First-principles data

Calculations on Fe3O5 (iron oxide) (Cmcm) with r2SCAN meta-GGA yield a net spin moment of 0.0 μB/atom.
With r²SCAN+rVV10, we obtain for NaAgGaAlO4 (P21) a net spin moment of 0.0 μB/atom.
With r2SCAN meta-GGA, we obtain for NiAlO2 (nickel aluminum oxide) (C2/m) a net spin moment of 0.0 μB/atom.
Calculations on Pa2Fe3Co (Pmna) with r2SCAN meta-GGA (remark: the magnetic order is undecided) yield a net spin moment of 0.1 μB/atom.